At the LAK on r2SCAN geometries level, an O atom (bonded to 1 In, 1 Ga and 1 Zn; 2.86 Å from the defect) at an O vacancy holding two H (charge 0; as two H on metals; the missing O was bonded to 2 Ga and 2 Zn; nearest metals Ga at 1.8 Å, Zn at 2.1 Å, Ga at 2.7 Å, Zn at 2.7 Å and Zn at 3.6 Å) in amorphous InGaZnO4 with a low mass density of 5.24 g cm⁻³ (remark: such values missed their lab check; a learned potential made the glass; includes a lasting rearrangement of the glass; the sign means little, as η is near 1) shows a C_Q(¹⁷O) of -3.59 MHz.

According to HSE06 on r2SCAN geometries, an O atom (bonded to 3 Ga at 1.89 to 2.02 Å) in a-InGaO (In:Ga = 1:5) (defect-free, quenched sample 2) (remark: such values missed their lab check; a learned potential made the glass) has a C_Q(¹⁷O) of 6.37 MHz.

According to HSE06 on r2SCAN geometries, an O atom (bonded to 1 Ga and 3 Zn; 3.18 Å from the defect) at interstitial H (charge -1; as a hydroxyl; nearest metals Zn at 2.3 Å, Zn at 2.4 Å, Ga at 2.5 Å, Zn at 2.5 Å and Zn at 2.6 Å) in a-GaZnO (Ga:Zn = 1:5) (remark: such values missed their lab check; a learned potential made the glass; it may ionize in a larger cell; metals trap two of the electrons, and in HSE06 such forms are almost never as stable as charge +1; includes a lasting rearrangement of the glass) has a C_Q(¹⁷O) of -3.56 MHz.

According to r²SCAN, an O atom (neighbours Ga at 1.84 Å (which has 5 O), Ga at 1.84 Å (4 O), Ga at 2.07 Å (4 O); 2.46 Å from the defect) at an O vacancy holding one H (charge -1; as H on metal; the missing O was bonded to 3 Ga; nearest metals Ga at 1.5 Å, Ga at 1.7 Å, Ga at 1.9 Å, Ga at 3.3 Å and Ga at 3.5 Å) in a-GaZnO (Ga:Zn = 5:1) (remark: such values missed their lab check; a learned potential made the glass; metals trap two of the electrons, and in HSE06 such forms are almost never as stable as charge +1) has a C_Q(¹⁷O) of 5.30 MHz and an EFG asymmetry parameter η of 0.76.

According to r²SCAN, an O atom (bonded to 2 In and 2 Zn at 1.98 to 2.17 Å) in amorphous mixed oxide of indium, gallium and zinc in the atomic proportions 5:1:6 (defect-free, quenched sample 3) (remark: such values missed their lab check; a learned potential made the glass) has a C_Q(¹⁷O) of -2.16 MHz and an EFG asymmetry parameter η of 0.25.

At the r²SCAN level, an O atom (bonded to 2 In and 2 Zn at 1.93 to 2.22 Å) in amorphous In-Ga-Zn oxide (In:Ga:Zn = 1:1:2) (defect-free, quenched sample 2) (remark: such values missed their lab check; a learned potential made the glass) shows a C_Q(¹⁷O) of -1.50 MHz and an EFG asymmetry parameter η of 0.42.

At the HSE06 on r2SCAN geometries level, an O atom (bonded to 4 In; 2.79 Å from the defect) at interstitial H (charge -1; as a hydroxyl; nearest metals In at 2.6 Å, In at 2.7 Å, In at 2.7 Å, In at 2.8 Å and In at 2.9 Å) in amorphous In-Ga-Zn oxide (In:Ga:Zn = 10:1:1) (remark: such values missed their lab check; a learned potential made the glass; it may ionize in a larger cell; metals trap two of the electrons, and in HSE06 such forms are almost never as stable as charge +1) shows a C_Q(¹⁷O) of 2.22 MHz.

At the r²SCAN level, an O atom (bonded to 1 Ga and 3 Zn at 1.84 to 2.20 Å) in amorphous mixed oxide of indium, gallium and zinc in the atomic proportions 1:3:6 (defect-free, quenched sample 2) (remark: such values missed their lab check; a learned potential made the glass) shows a C_Q(¹⁷O) of 3.34 MHz and an EFG asymmetry parameter η of 0.78.